Computed values

alpha-quartz SiO₂, F_O-Hᵢ, charge -1, spin 1/2, about C1 symmetry, nucleus: O with 2 Si at 1.59 to 1.71 Å, 3.02 Å from the atom with the most spin by HSE06 (remark: this charge is never the stable one) => principal ¹⁷O hyperfine value (smallest in size) -6.93 MHz, principal ¹⁷O hyperfine value (middle in size) -7.06 MHz, principal ¹⁷O hyperfine value (largest in size) -16.7 MHz, core-polarization part of the isotropic ¹⁷O hyperfine coupling 1.99 MHz
monoclinic HfO₂ (P2₁/c, no. 14), Ni_Hf defect, charge -2, spin 1, about C1 symmetry, nucleus: O with 2 Hf at 2.00 to 2.06 Å and 1 Ni at 2.09 Å, 2.09 Å from the atom with the most spin by HSE06 => principal ¹⁷O hyperfine value (smallest in size) -16.7 MHz, principal ¹⁷O hyperfine value (middle in size) -16.8 MHz, principal ¹⁷O hyperfine value (largest in size) -27.8 MHz, core-polarization part of the isotropic ¹⁷O hyperfine coupling 2.11 MHz